With DFT (r2SCAN), we obtain for ScNbMn2 (P4/mmm) a lowest optical phonon frequency at Γ (imaginary shown as negative) of 115.1 1/cm. Calculations on LaKO2 (P6_3/mmc, No. 194) with DFT (LDA) yield a C13 of 34.70 GPa, a C33 of 108.0 GPa, a C44 of 19.71 GPa, a Voigt-Reuss-Hill Poisson ratio ν_VRH of 0.301, a polycrystalline longitudinal sound velocity of 5.020 km/s and a shear sound speed (polycrystalline) of 2.679 km/s.